K₂HgGeSe₄(100) surface in #121, 11.9 Å slab; HISS; computed smallest direct gap 3.001 eV